LAK on r2SCAN geometries predicts that silicon-doped GaAlAs$_2$ (P-4m2) containing 3.4×10²⁰ cm⁻³ of substitutional Si_Ga (3.12% of that sublattice) (chemically ordered alloy, periodic neutral impurities, r2SCAN lattice of the undoped host, spin-orbit coupling neglected) (remark: not checked against measurements) has a dopant-induced shift of the lowest CBM sublevel of -0.154 eV, a CB-edge spectral weight in the lowest split level of 37 %, an energy of the second-lowest split conduction-band-edge level in the doped crystal relative to the undoped edge of -0.043 eV, a spectral weight of the second-lowest CBM-derived level of 48 %, a dopant-induced energy shift of the third-lowest level arising from conduction-band-edge splitting of 0.094 eV and a spectral weight of the third-lowest level into which the conduction band edge splits of 9 %.
HSE06 on r2SCAN geometries gives heavily phosphorus-doped β-Ga$_2$O$_3$ (C2/m) with dopants occupying 4.17% of the gallium sites (1.6×10²¹ atoms/cm³) (neutral dopants periodically arranged on C$_s$ sites with 4-fold oxygen coordination, undoped lattice constants from r2SCAN, SOC omitted) (remark: not checked against measurements; another form is close in energy, and other methods may prefer it; the conduction band edge is ill-defined) a dopant-induced shift of the lowest CBM sublevel of -1.614 eV, a CB-edge spectral weight in the lowest split level of 29 %, an energy of the second-lowest split conduction-band-edge level in the doped crystal relative to the undoped edge of 0.416 eV and a spectral weight of the second-lowest CBM-derived level of 68 %.